Calculated properties

a-InGaZnO4 (low density, 5.53 g/cc), In atom (bonded to 6 O at 2.14 to 2.33 Å), defect-free, quenched sample 8
functional: LAK on r2SCAN geometries
remark: such values missed their lab check, which had only other elements; a learned potential made the glass
quadrupole coupling constant C_Q of ¹¹⁵In: 114 MHz